Compound, System, Theory, Remark, "P-31 Fermi contact hyperfine constant A_iso of the most spin-polarized atom, charge state +1 [MHz]"
P on Si's site with added H near the interface of Si3N4 on Si(001), 1.2 Å into the Si from interface 1, HSE06 hybrid DFT, one site in one model; this method missed its lab check, 369.4